When KV(SO4)2 (R-3) (T/K = 600) is calculated with r²SCAN+U, the lattice contribution to the thermal conductivity along a within one grain of size 100 nm is 1.7 W/m·K, the b-axis lattice thermal conductivity of a single 100 nm grain is 1.7 W/m·K and the intragranular κ_lat along the c axis (grain size 100 nm) is 0.66 W/m·K.